Calculated properties

* α-quartz SiO2(10-10) with 7.6 vicinal silanols per nm², etch step (*O)SiF3 + HF(g) + HF(g) → *OH + HF(g) + SiF4(g) (HF breaking the last Si-O back bond, with a second HF as the proton's relay; once the site has reacted with 2 HF), 1.31 nm² cell: HSE06-D3(BJ)//r2SCAN+rVV10 with a CCSD(T) cluster correction (remark: r2SCAN+rVV10 missed its lab check on barriers; a higher saddle may lie on the way; the saddle covers only a later part of the step; the saddle covers only part of the step) reverse activation energy relative to the adsorbed products 1.43 eV
* (010)-oriented β-Ga2O3 with a hydroxylated surface, 5.8 terminal and 5.8 bridge-bonded OH per nm², reaction O-Ga(NMe2)2* + H2O → O-Ga(NMe2)(OH)* + HNMe2 (co-reactant's ligand exchange; following O-H* + Ga(NMe2)3 → O-Ga(NMe2)2* + HNMe2; the grafted Ga is bonded to one O and one OH of the surface), 1.37 nm² slab cell: RPBE//r2SCAN+rVV10 (remark: r2SCAN+rVV10 missed its lab check on barriers; a higher saddle may lie on the way; the saddle covers only a later part of the step; the saddle covers only part of the step) reverse activation energy from the adsorbed products 0.53 eV
* β-Si3N4(10-10) with 4.5 NH2 and 4.5 NH per nm², etch step (*N)3Si(NH2) + HCl(g) → (*N)2SiCl(NH2) + *NH (HCl breaking the Si-N back bond), 1.32 nm² cell: HSE06-D3(BJ)//r2SCAN+rVV10 with a ωB97M-V cluster correction (remark: r2SCAN+rVV10 missed its lab check on barriers; a higher saddle may lie on the way; the saddle covers only a later part of the step; the saddle covers only part of the step) reverse barrier 0.31 eV
* unpassivated InP(110) surface, etch step *InCl + HCl(g) → *InCl-Cl + H (on 1 P), where Cl is shared with In (HCl splitting its H-Cl bond; once the site has reacted with 1 HCl), lateral cell area of 1.47 nm²: HSE06-D3(BJ)//r2SCAN+rVV10 (remark: not checked against measurements; a higher saddle may lie on the way; the product is barely a minimum; the saddle covers only a later part of the step; the saddle covers only part of the step) reverse barrier -0.02 eV